At the PBEsol level, Si: the Si(001) surface with 1 B and 1 C added, structure d35f0c shows a relative energy (starting structure = 0) of -0.50 eV.